Ir2Sr2O7 (space group No. 227) | r2SCAN | a-axis length: 10.43 Å
MoSi2 (moly disilicide) (space group No. 62), (001)-oriented surface, 16.7 Å film | BLYP | E_vac − E_F: 3.43 eV; vs experiment: MoSi2 (I4/mmm): work function 4.73 eV